Calculated properties

r²SCAN predicts that SrMg$_2$Ge$_2$ (space group I4/mmm) has an atomic volume of 23.4 Å³ per atom.

r²SCAN gives BaZn$_2$Sb$_2$ (space group I4/mmm) an atomic volume of 27.7 Å³ per atom.

r2SCAN+U predicts that GdCr$_3$(BO$_3$)$_4$ (space group R32) has an atomic volume of 9.8 Å³ per atom.

r²SCAN gives LaCd5Sb4 (space group P-3m1) an atomic volume of 29.2 Å³ per atom.